Simulation summary

Crystal & System & Functional & Remark & Shortest distance from the molecule's Ru to the surface's Ru [Å] & Shortest distance from the molecule's C to the surface's Ru [Å] & Elongation of the molecule's most stretched Ru-C bond on adsorption [%] & Net Bader charge of the adsorbed molecule [e] \\
\hline
bare Ru(10$\bar{1}$0) surface & bis(ethylcyclopentadienyl)ruthenium adsorbed, 0.92 nm² surface unit cell & r2SCAN+rVV10 & crowded by its periodic images; its electronic state is in doubt; r2SCAN+rVV10's magnetism here may be an artefact; the adsorbed molecule has a nearly broken bond & 2.39 & 2.18 & 82 & -0.84 \\